Calculated properties

Formula & System & Method & Largest shift of a host atom [Å] \\
\hline
CuAu-I InAlAs$_2$ & neutral native Al interstitial, biaxially strained by +2.4% in the (001) plane (ordered-cell indices), supercell of 32 atoms & DFT-PBEsol & 0.121 \\